* Pd(100) substrate with a pseudomorphic Ti coating: PBEsol (remark: the same calculation in r2SCAN+rVV10 missed its lab check on wetting) energy per atom to add monolayer 1 from the unstrained bulk metal (negative if it wets) -0.49 eV, energy per atom to add monolayer 2 from the unstrained bulk metal -0.31 eV, energy per atom to add monolayer 3 from the unstrained bulk metal 0.09 eV, change in surface energy from the first monolayer, against the bulk metal -1.04 J/m², binding energy per atom of the first monolayer against free atoms (positive if bound) 6.31 eV, energy per atom to bury the first monolayer under the substrate's top layer -1.41 eV